Calculated properties

Within HSE06 hybrid DFT, TcNbO6 (P1, triclinic) is found to have a computed band gap of 2.33 eV.

SnBaBr2F2 (P4mm, tetragonal) was studied in r2SCAN meta-GGA, where its formation energy equals -2.48 eV/atom.

Within HSE06 hybrid DFT, K2LiCoF6 (Fm-3m) is found to have a computed least direct gap of 5.22 eV.

Within r²SCAN+rVV10, VCs3Te2S2 (Fmm2, orthorhombic) is found to have a volume of 40.8 Å³/atom.

Within vdW-DF-cx, Cs2HI3Cl2 (C2/m, monoclinic) is found to have a density of 3.99 g/cm³ and an energy above competing phases of 48 meV/atom.

Within r2SCAN meta-GGA, AcBa2N2I (Pc, monoclinic) is found to have a static dielectric constant of 31.8.

ZnAgCsTe2 (P2_1/c, monoclinic) was studied in r²SCAN+rVV10, where its net magnetic moment equals 0.00 μB/atom.

Ac2O2Te (I4/mmm, tetragonal) was studied in r2SCAN meta-GGA, where its net magnetic moment equals 0.00 μB/atom.

Within G0W0 from r²SCAN, Na5H5O4 (C2, monoclinic) is found to have a least direct gap by G0W0 from r2SCAN of 7.72 eV and an excess of the least direct gap over the band gap by G0W0 from r2SCAN of 0.56 eV.

Within r2SCAN meta-GGA, Sc2YS3 (P6_3/mmc, hexagonal) is found to have a density of 4.02 g/cm³, an energy above competing phases of 29 meV/atom, a cohesive energy of 5.65 eV/atom and a states at Fermi level of 0.53 per eV per atom.

Ga6Ni4Co (P4/mmm, tetragonal) was studied in r2SCAN meta-GGA, where its formation energy equals -0.31 eV/atom.

Within r2SCAN meta-GGA, ThNd2C3 (P-3m1, trigonal) is found to have a density of 8.11 g/cm³, an energy above competing phases of 293 meV/atom and a states at Fermi level of 0.80 per eV per atom.